Calculated properties

Calculations on tetragonal MoB ((110) surface orientation, [11̄0] transport direction, no grain boundaries, purely diffuse surface scattering) with r2SCAN + a Boltzmann size-effect model (remark: not checked against measurements; its bulk resistivity comes from a calculation that missed its lab check) yield a thin-film resistivity at 295 K (5 nm thick) of 18.8 μΩ cm, a thin-film resistivity at 295 K (10 nm thick) of 15.4 μΩ cm and a thin-film resistivity at 295 K (20 nm thick) of 13.6 μΩ cm.
With RPBE + a Boltzmann size-effect model, we obtain for Ni2AuSn4 [R-3m] (averaged over orientations, single crystal with fully diffuse surfaces) (remark: not checked against measurements; its bulk resistivity comes from a calculation that missed its lab check) a thin-film resistivity at 295 K (5 nm thick) of 29.6 μΩ cm, a thin-film resistivity at 295 K (10 nm thick) of 22.3 μΩ cm, a thin-film resistivity at 295 K (20 nm thick) of 18.4 μΩ cm and a thin-film resistivity at 295 K (50 nm thick) of 16.0 μΩ cm.